BaSrSe2O8 (#148), nitrogen-on-oxygen substitution (NO) (3-fold site), 1 of 32 replaced | DFT-PBEsol | net spin moment of the cell 1 μB | largest spin moment on one atom 0.596 μB